DD-r2SCAN predicts that yttrium on the germanium site (YGe) in alpha-quartz germanium(IV) oxide (space group P3_121, trigonal) (net spin 1 μB at charge +2 and 2 μB at charge +1) (remark: it has rearranged away from the named sites; the same atoms are lower as another defect; the spin is unsure; may be a broken-symmetry spin state) has a (+/2+) charge transition level above the VBM of 1.84 eV and a (+/2+) charge transition level below the CBM of 5.98 eV.

hybrid DFT (HSE06) predicts that lead on the magnesium site (PbMg) in rock salt magnesium monoxide (net spin 0 μB at charge +2 and 1 μB at charge +1) has a (+/2+) charge transition level above the VBM of 2.95 eV and a (+/2+) charge transition level below the CBM of 3.59 eV.

DD-r2SCAN gives the aluminum-carbon pair (AlSi–CSi) in beta-trisilicon tetranitride (in its lowest form at each charge) (remark: its two charges lie on unlike sites or axes; not checked against measurements) a (−/0) charge transition level above the VBM of 1.93 eV, a ∂(ε(0/-1) − E_VBM)/∂P of -38 meV/GPa and a pressure dependence of the (0/-1) level depth below EC, d(EC − ET)/dP of 52 meV/GPa.

DD-r2SCAN predicts that F on C's site next to a vacancy of C in 4H-SiC (space group P63mc) (on the hexagonal site of C and the quasi-cubic site of C, net spin 0 μB at charge +1 and 1 μB at charge 0, in a metastable form at charge 0) (remark: it has rearranged away from the named sites) has a (0/+) charge transition level above the VBM of 2.46 eV and a (0/+) charge transition level below the CBM of 1.05 eV.

r2SCAN+rVV10 gives Sc_ad on free-standing ML 2H-MoSe2 (remark: such values missed their lab check) a (+/2+) charge transition level above the VBM of 0.06 eV, a (+/2+) charge transition level below the CBM of 1.51 eV and an absolute (+2/+1) transition level (vacuum level = 0) of -5.52 eV.

DFT (r2SCAN) predicts that the calcium-iron pair (CaGa–FeGa) in wurtzite gallium mononitride (in its lowest form at each charge) (remark: not checked against measurements) has a (−/0) charge transition level above the VBM of 0.74 eV, a ∂(ε(0/-1) − E_VBM)/∂P of 10 meV/GPa and a pressure dependence of the (0/-1) level depth below EC, d(EC − ET)/dP of 26 meV/GPa.

hybrid DFT (HSE06) gives zinc on the yttrium site (ZnY) in C-type yttrium sesquioxide (on the Y site with 6 O neighbours at a mean 2.28 Å, net spin 1 μB at charge -2 and 0 μB at charge -3) (remark: it has rearranged away from the named sites; one charge is never the lowest (negative U)) a (3−/2−) charge transition level above the VBM of 5.14 eV and a (3−/2−) charge transition level below the CBM of 0.52 eV.

DFT (r2SCAN) predicts that the phosphorus-phosphorus pair (PSi–PSi) in hafnon (hafnium(IV) silicate) (in its lowest form at each charge) (remark: the pair may not be bound; not checked against measurements) has a (2−/0) charge transition level above the VBM of 5.13 eV, a ∂(ε(0/-2) − E_VBM)/∂P of 19 meV/GPa and a pressure dependence of the (0/-2) level depth below EC, d(EC − ET)/dP of 6 meV/GPa.

DFT (r2SCAN) gives an Zn atom dissolved interstitially in amorphous La2Si2O7 (mean over cells' lowest sites) (remark: not checked against measurements; a learned potential made the glass) a (0/2+) charge transition level above the VBM of 3.56 eV.

hybrid DFT (HSE06) gives the silver-vacancy pair (AgZn–VZn) in zinc blende ZnS (space group F-43m, cubic) (in its lowest form at each charge) (remark: not checked against measurements) a (2−/−) charge transition level above the VBM of 1.58 eV, a ∂(ε(-1/-2) − E_VBM)/∂P of -29 meV/GPa and a pressure dependence of the (-1/-2) level depth below EC, d(EC − ET)/dP of 92 meV/GPa.

hybrid DFT (HSE06) gives the nitrogen-fluorine pair (N(O)–F(i)) in quartz (silicon(IV) oxide) (space group P3_221, trigonal) (net spin 0 μB at charge 0 and 1 μB at charge -1) a (−/0) charge transition level above the VBM of 4.53 eV and a (−/0) charge transition level below the CBM of 3.29 eV.

Measurements on BN (cubic, F-43m) find a defect level above the valence band of 0.23 eV (for Be, acceptor, activation energy) and a defect level above the valence band of 0.23 eV (single crystal, for Be, 298 to 873 K, acceptor, activation energy from resistance slope, resistance vs temperature). DD-r2SCAN predicts that beryllium on the boron site (BeB) in h-boron nitride (net spin 1 μB at charge 0 and 0 μB at charge -1) has a (−/0) charge transition level above the VBM of 1.25 eV and a (−/0) charge transition level below the CBM of 5.49 eV.

r2SCAN with HSE06 band edges gives interstitial silicon (Si(i)) in InAlP2 (space group P-4m2, tetragonal) (remark: a lower state may be missing; the guest may have taken a host atom's site; a charge may not be stable; an unsure finite-size correction) a (3+/4+) charge transition level above the VBM of 0.16 eV and a (3+/4+) charge transition level below the CBM of 2.11 eV.

G0W0 from r2SCAN + r2SCAN+rVV10 relaxation energies predicts that interstitial nickel (Ni(i)) in MgZnSe2 (space group P-4m2, tetragonal) (an ordered alloy) (remark: a lower state may be missing; less sure for a partly filled d or f shell; the host's gap may be too narrow; not converged with the cell's size; not checked against measurements) has a (0/+) charge transition level above the VBM of 2.33 eV.

HISS predicts that osmium on the titanium site (OsTi) in rutile (titanium(IV) oxide) (net spin 3 μB at charge +1 and 2 μB at charge 0) (remark: depends on the cell's size; this method missed its lab check) has a (0/+) charge transition level above the VBM of 2.76 eV and a (0/+) charge transition level below the CBM of 1.40 eV.

r2SCAN with HSE06 band edges gives interstitial carbon (C(i)) in ferroelectric lithium metatantalate (remark: a lower state may be missing; the host's gap is unsure) a (0/4+) charge transition level above the VBM of 3.85 eV and a (0/4+) charge transition level below the CBM of 1.58 eV.